Calculated properties

We ran r2SCAN+rVV10 on amorphous ITZO (Zn:Sn:In = 70:18:12) (remark: a learned potential made the glass) and found that its mean Z*_In is 3.22 e, its mean Z*_O is -2.08 e, its mean Z*_Sn is 3.95 e and its mean Z*_Zn is 2.13 e.
We ran r2SCAN+rVV10 on amorphous Ta81Pb19 oxide (remark: a learned potential made the glass) and found that its density (d) is 7.731 g/cc, its tensile modulus is 68.043 GPa, its avg. CN of cations is 5.695, its mean bond length is 2.087 angstrom and its formation energy per atom is -2.837 eV/atom.
When amorphous lanthanum zirconium oxide (La0.61Zr0.39O1.695) is calculated with r2SCAN+rVV10 (remark: a learned potential made the glass), the harmonic c_V at 500 K is 0.421 J/g·K and the harmonic c_V at 600 K is 0.431 J/g·K.
We ran r2SCAN+rVV10 on amorphous Ge8P7Se54S31 (remark: a learned potential made the glass) and found that its mean Z*_Ge is 2.37 e, its mean Z*_P is 2.03 e, its mean Z*_S is -0.73 e and its mean Z*_Se is -0.22 e.
We ran r2SCAN+rVV10 on amorphous Ta67Ti13Ge12Hf8 oxide (remark: a learned potential made the glass) and found that its harmonic c_V at 100 K is 0.137 J/g·K, its harmonic c_V at 150 K is 0.203 J/g·K, its harmonic c_V at 200 K is 0.255 J/g·K, its harmonic c_V at 250 K is 0.295 J/g·K, its harmonic c_V at 300 K is 0.325 J/g·K and its harmonic c_V at 400 K is 0.365 J/g·K.
We ran r2SCAN+rVV10 on amorphous Mg15Si12.8B11.5Al3.4O45.8N11.5 (remark: a learned potential made the glass) and found that its mean Z*_Al is 2.67 e, its mean Z*_B is 2.02 e, its mean Z*_Mg is 2.04 e, its mean Z*_N is -2.03 e, its mean Z*_O is -1.73 e and its mean Z*_Si is 3.06 e.
We ran r2SCAN+rVV10 on amorphous S-Ge-Te (32 at.% Ge and 20 at.% Te, balance S) (remark: a learned potential made the glass) and found that its ion-clamped dielectric constant is 7.07 and its static permittivity ε_s is 12.2.
We ran r2SCAN+rVV10 on amorphous Sr50Zr50 oxide (remark: a learned potential made the glass) and found that its mean Z*_O is -2.37 e, its mean Z*_Sr is 2.51 e and its mean Z*_Zr is 4.61 e.
When amorphous tantalum tungsten titanium tellurium oxide (Ta0.47W0.2Ti0.11Te0.22O2.435) is calculated with r2SCAN+rVV10 (remark: a learned potential made the glass), the density (d) is 6.341 g/cc, the tensile modulus is 70.205 GPa, the avg. CN of cations is 5.135, the mean bond length is 1.929 angstrom and the formation energy per atom is -2.502 eV/atom.
When amorphous Si0.472N0.528:H (6.2 at.% H, mass density 2.8 g cm⁻³) is calculated with r2SCAN+rVV10 (remark: a learned potential made the glass; this method failed its lab check; its conductivities tend to be low), the Allen-Feldman thermal conductivity at 100 K is 0.479 W/(m·K), the Allen-Feldman thermal conductivity at 150 K is 0.764 W/(m·K), the Allen-Feldman thermal conductivity at 200 K is 0.978 W/(m·K), the Allen-Feldman thermal conductivity at 250 K is 1.13 W/(m·K), the Allen-Feldman thermal conductivity at 400 K is 1.40 W/(m·K) and the Allen-Feldman thermal conductivity at 500 K is 1.49 W/(m·K).
We ran r2SCAN+rVV10 on amorphous Si85Ge15 oxide (remark: a learned potential made the glass; the cells have voids) and found that its mass per unit volume is 2.48 g/cc.
We ran r2SCAN+rVV10 on amorphous aluminum silicon hafnium titanium oxide (Al0.47Si0.21Hf0.19Ti0.13O1.765) (remark: a learned potential made the glass; this method failed its lab check; its conductivities tend to be low) and found that its Allen-Feldman thermal conductivity at 100 K is 0.395 W/(m·K), its Allen-Feldman thermal conductivity at 150 K is 0.591 W/(m·K), its Allen-Feldman thermal conductivity at 200 K is 0.741 W/(m·K), its Allen-Feldman thermal conductivity at 250 K is 0.852 W/(m·K), its Allen-Feldman thermal conductivity at 400 K is 1.04 W/(m·K) and its Allen-Feldman thermal conductivity at 500 K is 1.11 W/(m·K).
We ran r2SCAN+rVV10 on amorphous indium zinc gallium tin oxide (In0.64Zn0.21Ga0.09Sn0.06O1.425) (remark: a learned potential made the glass) and found that its ion-clamped dielectric constant is 4.39 and its static permittivity ε_s is 15.8.
When amorphous silicon aluminum zirconium oxide (Si0.5Al0.29Zr0.21O1.855) is calculated with r2SCAN+rVV10 (remark: a learned potential made the glass), the Cahill-Pohl minimum thermal conductivity at 300 K is 1.1 W/(m·K), the Cahill-Pohl minimum thermal conductivity at high temperature is 1.3 W/(m·K), the longitudinal sound velocity v_l is 5.77 km s⁻¹ and the v_T is 3.41 km s⁻¹.
When amorphous tantalum titanium niobium oxide (Ta0.5Ti0.3Nb0.2O2.35) is calculated with r2SCAN+rVV10 (remark: a learned potential made the glass), the mass per unit volume is 5.82 g/cc.
We ran r2SCAN+rVV10 on amorphous In72Zn28 oxide (remark: a learned potential made the glass) and found that its harmonic c_V at 100 K is 0.180 J/g·K, its harmonic c_V at 150 K is 0.257 J/g·K, its harmonic c_V at 200 K is 0.315 J/g·K, its harmonic c_V at 250 K is 0.356 J/g·K, its harmonic c_V at 300 K is 0.385 J/g·K and its harmonic c_V at 400 K is 0.420 J/g·K.
We ran r2SCAN+rVV10 on amorphous titanium lanthanum aluminum oxide (Ti0.4La0.34Al0.26O1.7) (remark: a learned potential made the glass) and found that its mean Z*_Al is 2.96 e, its mean Z*_La is 4.25 e, its mean Z*_O is -2.35 e and its mean Z*_Ti is 4.44 e.
When amorphous Si55Al34Mg11 oxide is calculated with r2SCAN with HSE06's shift (remark: a learned potential made the glass), the theoretical Tauc-plot optical bandgap is 6.420 eV and the real part of the refractive index at 633 nm is 1.542.
When amorphous titanium silicon tantalum niobium oxide (Ti0.3Si0.26Ta0.25Nb0.19O2.22) is calculated with r²SCAN (remark: a learned potential made the glass), the ε(0) is 15.589.
When amorphous Hf29La10.2O35.9N24.9 is calculated with r2SCAN+rVV10 (remark: a learned potential made the glass), the harmonic c_V at 500 K is 0.300 J/g·K and the harmonic c_V at 600 K is 0.309 J/g·K.
When amorphous Hf2Si2N2O5 is calculated with r2SCAN+rVV10 (remark: a learned potential made the glass), the mean Z*_Hf is 4.63 e, the mean Z*_N is -2.60 e, the mean Z*_O is -2.16 e and the mean Z*_Si is 3.41 e.
We ran r2SCAN+rVV10 on amorphous Zr-Y-O (cation ratio Zr:Y = 84:16) (remark: a learned potential made the glass; this method failed its lab check; its conductivities tend to be low) and found that its Allen-Feldman thermal conductivity at 600 K is 1.20 W/(m·K).
We ran HSE on a V_{O} center in amorphous SiO2 (mean of the individual site values, E_F at the valence band top, Δμ = 0 relative to the O2 molecule) (remark: this method failed its lab check; a learned potential made the glass; HSE06 spreads holes too much in silica) and found that its formation energy of the +2 charge state is -0.07 eV, its formation energy of the +1 charge state is 3.11 eV, its formation energy of the 0 charge state is 5.04 eV, its formation energy of the -1 charge state is 12.56 eV and its formation energy of the -2 charge state is 19.64 eV.
When amorphous titanium silicon yttrium tantalum oxide (Ti0.67Si0.13Y0.13Ta0.07O1.97) is calculated with r2SCAN+rVV10 (remark: a learned potential made the glass), the density (d) is 4.253 g/cc, the tensile modulus is 107.180 GPa, the avg. CN of cations is 5.537, the mean bond length is 1.977 angstrom and the formation energy per atom is -3.303 eV/atom.